a shorted capacitor of wurtzite ZnO (0001) between Cu(111) electrodes, 8 cation planes thick, fcc Cu strained to fit the film, abrupt single-domain model, at the interface that the polarization points toward | r2SCAN+rVV10 (remark: not checked against measurements) | surface density of contacts between the film's Zn and the electrode's Cu 33.3 per nm² | shortest Zn(film)–Cu(electrode) distance 2.47 Å | average Zn–Cu contact length (Zn in the film, Cu in the electrode) 2.70 Å